Simulation summary

With optB86b-vdW on r²SCAN geometries, we obtain for vacancy-mediated rhodium diffusion in Ni2Al3 (P-3m1) (substitutional on the Ni site, paired with V_Ni) (remark: the same calculation in r2SCAN missed its lab check) an activation energy of diffusion at a fixed vacancy concentration of 2.56 eV.